Computed values

Q: What does r2SCAN give for barium substituting for rubidium (BaRb) in Cs3RbCu2As2 (Pm) (1 in 4) (remark: doubtful)?
A: The total spin moment per cell is 0.492 μB and the largest local magnetic moment (spin contribution) is 0.023 μB.

Q: What does r2SCAN+SOC give for a neutral indium antisite on the gold site (InAu) (site 1 of 3) in Ca2Au4InAl3 (P-4m2) (30-atom cell, from the pure elements) (remark: doubtful: it includes the strain energy of another functional's geometry)?
A: The defect formation energy is 0.94 eV.